Simulation summary

Within PBE, tetragonal ZrSrO₃ is found to have a calculated band gap of 3.7 eV.
A (010)-oriented surface of monoclinic ordered Hf₀.₅Zr₀.₅H₂ (C2/m) (7.0 Å film) was studied in r2SCAN, where its calculated band gap equals 0.0 eV.
Within RPBE, tetragonal SnHf₂GeSi₄O₁₆ (P4̄m2) is found to have a calculated band gap of 1.5 eV.
Within BLYP, alpha-ZrSi (Pnma) is found to have a calculated band gap of 0.0 eV. In experiments on it, the band gap is 0 eV (B27, metallic, no gap).